Task: estimate the r2SCAN result for spinel LiCr<sub>2</sub>O<sub>4</sub>.
Answer: ρ<sub>calc</sub> 4.23 g cm⁻³, E<sub>hull</sub> (compound itself excluded from the hull) 15 meV atom⁻¹, cohesive energy 5.17 eV per atom and DOS at the Fermi level 0.62 per eV per atom

Q: What does PBE give for ScRuSi (P-62m)?
A: The ρ<sub>calc</sub> is 6.20 g cm⁻³, the E<sub>hull</sub> (compound itself excluded from the hull) is -96 meV atom⁻¹, the cohesive energy is 6.06 eV per atom and the DOS at the Fermi level is 0.32 per eV per atom.